Computed values

| crystal | symmetry | case | measured | theory | remark | result |
|---|---|---|---|---|---|---|
| monoclinic InAg2Sr2 (100) | C2/c, No. 15 | 5.1 Å slab | - | r²SCAN+D4 | - | calculated bandgap energy 0.00 eV |
| trigonal Al6Cu3Ir | P3m1, No. 156 | - | - | PET-OMAD-S (machine-learned potential) | without LO-TO splitting | highest phonon wavenumber at q = 0 (without LO–TO splitting) 376 cm⁻¹ |
| monoclinic Al5Cu4Co | C2/m, No. 12 | - | - | PET-OMat-S (machine-learned potential) | - | mean atomic volume 13.7 A^3/atom |
| TaNbMoRh | F-43m | Ag substituting for Rh, 1 in 8 | - | PBEsol | - | near-Fermi-level density of states (DOS, window half-width ≈ 0.4 eV) 0.859 states/eV per atom |
| tetragonal AuAgRh2Ba4N2 | I4/mmm, No. 139 | - | - | LAK | - | formation enthalpy -0.65 eV/atom |
| orthorhombic AlTi3B4 | Pmmm, No. 47 | neutral vacancy on the Ti sublattice (12-fold site), calculated in a cell of 32 atoms | - | HSE06 | - | near-Fermi-level density of states (DOS, window half-width ≈ 0.4 eV) 0.275 states/eV per atom |
| MgCN2 | R-3m | - | - | LC-ωPBE | - | calculated largest gap near EF 10.52 eV; calculated gap between the highest occupied and lowest unoccupied levels 10.52 eV |
| orthorhombic Ni2TaTiSi2 | Amm2, No. 38 | - | - | PBEsol | - | near-Fermi-level density of states (DOS, window half-width ≈ 0.2 eV) 0.622 states/eV per atom; shear modulus (VRH average) 54.77 GPa; Young's modulus (Voigt–Reuss–Hill average) 148.9 GPa; Poisson's ratio from the Hill-averaged bulk and shear moduli 0.360; polycrystalline longitudinal sound velocity 5.477 km/s; S-wave velocity of the polycrystalline material 2.564 km/s |
| monoclinic Al2Ni3Co2 (100) | C2/m, No. 12 | 11.2 Å slab | - | AM05 | doubtful: it includes the strain energy of another functional's geometry | surface formation energy 2.77 J/m² |
| cubic Y2O3 | Ia-3 | Au substituting for Y (site 1 of 2), 1 in 16 | undoped Y2O3 (Ia-3): band gap 5.6 eV (approximate) | DSH | doubtful | calculated largest gap near EF 4.151 eV |
| orthorhombic ordered CdS0.6Se0.4 | Immm, No. 71 | - | - | PBEsol | - | mean atomic volume 20.7 A^3/atom |
| Mg3Ir2RhIn3 | P-62m | (10-10) surface, 13.2 Å film | - | LDA | - | WF 4.32 eV |
| MoCrC | P3m1 | (11-20) surface, 7.3 Å film | - | LDA | - | near-Fermi-level density of states (DOS, window half-width ≈ 0.2 eV) 0.945 states/eV per atom |
| trigonal In3PAs2 (10-10) | P-3m1, No. 164 | 3.4 Å slab | - | HISS | - | WF 4.46 eV |
| rhombohedral Sb4Te3 | R-3m, No. 166 | Hf atom occupying a Sb lattice site (6-fold site), 1/16 substitution | - | r²SCAN+SOC | doubtful: it includes the strain energy of another functional's geometry | ΔE_sub -1.62 eV |
| Ba2AlNbO6 | Fm-3m | - | - | HSEsol | - | calculated largest gap near EF 4.625 eV; calculated gap between the highest occupied and lowest unoccupied levels 4.625 eV |